{"compound": "cubic perovskite lead titanate", "method": "HSE06", "calculated minimum direct energy gap [eV]": 2.74, "calculated band gap with SOC [eV]": 2.69}
{"compound": "LaSiO2N", "space_group": "C2/c", "method": "HSE06", "calculated minimum direct energy gap [eV]": 5.34}
{"compound": "CsCl-type RbBr", "space_group": "Pm-3m", "experiment": "RbBr (rocksalt, Fm-3m): band gap = 7.4 eV", "method": "HSE06", "calculated minimum direct energy gap [eV]": 5.57}
{"compound": "potassium sodium niobate", "space_group": "P4mm", "experiment": "Na0.5K0.5NbO3 (alloy, Amm2): density = 4.46 g/cm³ (ceramic, hot pressed, 98.9% dense)", "method": "HSE06", "calculated minimum direct energy gap [eV]": 3.05, "calculated band gap with SOC [eV]": 3.03, "density ρ [g/cm^3]": 4.52, "formation energy with respect to competing phases [meV/atom]": 17}
{"compound": "Sr11P6O2", "space_group": "Ibam", "method": "HSE06", "calculated minimum direct energy gap [eV]": 2.19}
{"compound": "Cu2GeTeSe2", "space_group": "Cc", "method": "HSE06", "calculated minimum direct energy gap [eV]": 0.73, "calculated band gap with SOC [eV]": 0.62}
{"compound": "MgCdSi2As4", "space_group": "I-4", "method": "HSE06", "calculated minimum direct energy gap [eV]": 1.91, "calculated band gap with SOC [eV]": 1.83, "density ρ [g/cm^3]": 4.32, "formation energy with respect to competing phases [meV/atom]": -2}
{"compound": "YTlCl6", "space_group": "P21/c", "method": "HSE06", "calculated minimum direct energy gap [eV]": 2.60, "calculated band gap with SOC [eV]": 2.59}
{"compound": "Zr4Li7N7", "space_group": "P3m1", "method": "HSE06", "calculated minimum direct energy gap [eV]": 1.46, "calculated band gap with SOC [eV]": 1.18}
{"compound": "CaCu2O4", "space_group": "I-42d", "method": "r2SCAN", "calculated minimum direct energy gap [eV]": 1.79}
{"compound": "magnesium bismuthate", "space_group": "P-31m", "experiment": "Bi2MgO6 (P42/mnm): optical gap = 1.8 eV (diffuse reflectance), optical gap = 1.61 eV (diffuse reflectance)", "method": "HSE06", "calculated minimum direct energy gap [eV]": 1.84, "calculated band gap with SOC [eV]": 1.88}
{"compound": "Si2As2H7", "space_group": "P-1", "method": "r2SCAN", "calculated minimum direct energy gap [eV]": 2.99}
{"compound": "ZnCd3Te4", "space_group": "I-42m", "method": "HSE06", "calculated minimum direct energy gap [eV]": 1.68, "calculated band gap with SOC [eV]": 1.38}
{"compound": "CsPd2Te3", "space_group": "R-3m", "method": "HSE06", "calculated minimum direct energy gap [eV]": 0.68, "calculated band gap with SOC [eV]": 0.51}
{"compound": "AlCdSiP3", "space_group": "P21", "method": "HSE06", "calculated minimum direct energy gap [eV]": 2.46, "calculated band gap with SOC [eV]": 2.37}
{"compound": "TlLiNaKF6", "space_group": "P21", "method": "HSE06", "calculated minimum direct energy gap [eV]": 5.51, "calculated band gap with SOC [eV]": 5.49}
{"compound": "CuCdBeAlTe4", "space_group": "I-4", "method": "r2SCAN+rVV10", "calculated minimum direct energy gap [eV]": 1.97}
{"compound": "Ti7Co2Mg5N14", "space_group": "C2/m", "method": "r2SCAN", "calculated minimum direct energy gap [eV]": 0.48}
{"compound": "Zn3BeO4", "space_group": "I-42m", "method": "HSE06", "calculated minimum direct energy gap [eV]": 3.39}
{"compound": "Be2SeS", "space_group": "R3m", "method": "HSE06", "calculated minimum direct energy gap [eV]": 4.75, "density ρ [g/cm^3]": 3.42, "formation energy with respect to competing phases [meV/atom]": 19}
{"compound": "Ga13Rb3As10", "space_group": "Pm-3", "method": "HSE06", "calculated minimum direct energy gap [eV]": 0.23}
{"compound": "FeCa3LiO6", "space_group": "R-3c", "method": "HSE06", "calculated minimum direct energy gap [eV]": 2.93}
{"compound": "silicon sesquioxide", "space_group": "R-3", "method": "HSE06", "calculated minimum direct energy gap [eV]": 5.80}
{"compound": "wurtzite aluminum arsenide", "experiment": "AlAs (F-43m): band gap = 2.16 eV (298 K); AlAs (zincblende, F-43m): smallest direct gap = 3.03 eV (300 K, excitonic gap, photoluminescence)", "method": "HSE06", "calculated minimum direct energy gap [eV]": 2.53, "calculated band gap with SOC [eV]": 2.29}
{"compound": "Be2GeSiAs4", "space_group": "Pc", "method": "HSE06", "calculated minimum direct energy gap [eV]": 1.46}
{"compound": "AgY5Lu6O18", "space_group": "P-1", "method": "HSE06", "calculated minimum direct energy gap [eV]": 2.05, "calculated band gap with SOC [eV]": 1.96}
{"compound": "HfRaS3", "space_group": "P63/mmc", "method": "HSE06", "calculated minimum direct energy gap [eV]": 0.98}
{"compound": "AlLaBr6", "space_group": "P-1", "method": "HSE06", "calculated minimum direct energy gap [eV]": 5.13}
{"compound": "Hf4SbO18As3", "space_group": "Cm", "method": "HSE06", "calculated minimum direct energy gap [eV]": 5.25, "calculated band gap with SOC [eV]": 5.19}
{"compound": "Mn3Lu2O7", "space_group": "Pnnm", "method": "HSE06", "calculated minimum direct energy gap [eV]": 2.36}
{"compound": "W2BiSe4Br3", "space_group": "P312", "method": "HSE06", "calculated minimum direct energy gap [eV]": 1.79}
{"compound": "NiSrO2", "space_group": "Pnma", "method": "HSE06", "calculated minimum direct energy gap [eV]": 3.98, "calculated band gap with SOC [eV]": 3.84}